When ThSb2 (P4/nmm) is calculated with PET-OMat-S (machine-learned potential), the bulk elastic modulus is 72 GPa.

We ran PET-OMat-S (machine-learned potential) on VLaBa2O6 (I4/m, No. 87) and found that its bulk elastic modulus is 123 GPa.

When VW2Ti3N6 (Amm2, No. 38) is calculated with PET-OMat-S (machine-learned potential), the bulk elastic modulus is 298 GPa.

When RbAu3S2 (C2/m) is calculated with MACE-MPA-0 (machine-learned potential), the bulk elastic modulus is 14 GPa.

When TaSiC2 (P3m1, No. 156) is calculated with PET-MAD-S 1.6 (machine-learned potential), the bulk elastic modulus is 213 GPa.

We ran MACE-MPA-0 (machine-learned potential) on MoRe6Co (P-6m2) and found that its bulk elastic modulus is 310 GPa.

When CsCl-type ruthenium monosilicide is calculated with PET-OMat-S (machine-learned potential), the bulk elastic modulus is 249 GPa.

When SnGeSi2O8 (Pm, No. 6) is calculated with MACE-MPA-0 (machine-learned potential), the bulk elastic modulus is 228 GPa.

We ran MACE-MPA-0 (machine-learned potential) on TiNbAl2 (Cmmm) and found that its bulk elastic modulus is 153 GPa.

We ran EAM (force field) on NiPtCo (P3m1, No. 156) and found that its bulk elastic modulus is 187 GPa.

When MnHgS2 (P-4m2) is calculated with PET-OMat-S (machine-learned potential) (remark: not the ground state), the bulk elastic modulus is 54 GPa.

We ran GFN1-xTB (tight binding) on TiS3 (titanium trisulphide) (P2_1/m, No. 11) (remark: doubtful) and found that its bulk elastic modulus is 59 GPa.

When WSSe (P-6m2, No. 187) is calculated with PBE+D3(BJ), the bulk elastic modulus is 62 GPa.

We ran PET-OMat-S (machine-learned potential) on half-Heusler CoTiAs (F-43m, No. 216) and found that its bulk elastic modulus is 156 GPa.

We ran SevenNet-l3i5 (machine-learned potential) on CdO (cadmium monoxide) (P6_3mc, No. 186) and found that its bulk elastic modulus is 100 GPa. In experiments on CdO (Fm-3m), the bulk modulus is 140 GPa.

We ran PET-OMat-S (machine-learned potential) on Mg3SSeTe (P3m1) and found that its bulk elastic modulus is 42 GPa.

When CdPb2I6 (P3m1, No. 156) is calculated with DFT (LDA), the bulk elastic modulus is 18 GPa.

When AlYN2 (P4/mmm, No. 123) is calculated with DFT (PBEsol), the bulk elastic modulus is 186 GPa.

We ran DFT (r2SCAN) on SnC (tin monocarbide) (Fm-3m, No. 225) and found that its bulk elastic modulus is 149 GPa.

When TaTe4 (P4/mcc) is calculated with DFT (r2SCAN) (remark: doubtful: differences from other cells or methods may come from unequal k-meshes, smearings or other settings), the bulk elastic modulus is 38 GPa.

We ran PET-MAD-S 1.6 (machine-learned potential) on Hg (R-3m) and found that its bulk elastic modulus is 25 GPa. Experiment gives Hg (α, rhombohedral, R-3m) a bulk modulus of 38.2 GPa.

When Sc6AlN7 (C2/m) is calculated with DFT (PBEsol), the bulk elastic modulus is 216 GPa.

When Pb2Mo (P6_222, No. 180) is calculated with PET-MAD-S 1.6 (machine-learned potential), the bulk elastic modulus is 95 GPa.

When zinc-blende tantalum(IV) carbide is calculated with PET-OMat-S (machine-learned potential), the bulk elastic modulus is 220 GPa. In experiments on TaC (rock salt, Fm-3m), the bulk modulus is 283 GPa (single crystal, from measured single-crystal elastic constants).

When PtFe5 (Cmmm) is calculated with MACE-MPA-0 (machine-learned potential), the bulk elastic modulus is 205 GPa.

We ran DFT (PBE) on Sc2InGaN4 (Cmmm) and found that its bulk elastic modulus is 178 GPa.

When CuCdO2 (P-4m2, No. 115) is calculated with SevenNet-l3i5 (machine-learned potential), the bulk elastic modulus is 82 GPa.

When rock-salt hafnium(III) nitride is calculated with DFT (PBE), the bulk elastic modulus is 270 GPa. As measured, it has a bulk modulus of 306 GPa (rock salt, from single-crystal elastic constants).

We ran MACE-MPA-0+D3(BJ) (machine-learned potential) on Al3InO6 (R-3, No. 148) and found that its bulk elastic modulus is 176 GPa.

We ran SevenNet-l3i5 (machine-learned potential) on YNbO4 (P2/c) and found that its bulk elastic modulus is 140 GPa.

When bcc elemental antimony is calculated with DFT (PBEsol), the bulk elastic modulus is 71 GPa. When Sb (R-3m) is measured, the bulk modulus is 40.4 GPa (piston-cylinder compression).

We ran MACE-MPA-0 (machine-learned potential) on PbNbSr2O6 (P4/mmm, No. 123) and found that its bulk elastic modulus is 114 GPa.